DFT results

When an O vacancy near the interface of amorphous ZrO2 on amorphous Al2O3 (2.0 Å into the amorphous ZrO2 from interface 1, at a site bonded to 3 Zr, Fermi level at the VBM of amorphous ZrO2, against O2 molecules) is calculated with HISS (remark: one site in one model; the defect moves or rebonds away from this site; not converged with the cell's size; a lower structure may be missing; not checked against measurements), the formation energy (q = +2) is -3.13 eV.
When HfO<sub>2</sub>/GaAs(110) interface with a nearby oxygen vacancy (0.8 Å into the amorphous HfO2 from interface 1, the upper (110) face of GaAs against HfO2, at a site bonded to 1 Ga + 2 Hf, Fermi level at the VBM of GaAs, against O2 molecules) is calculated with HSE06 hybrid DFT (remark: one site in one model; not checked against measurements), the formation energy (q = +1) is 5.31 eV and the formation energy (q = 0) is 5.03 eV.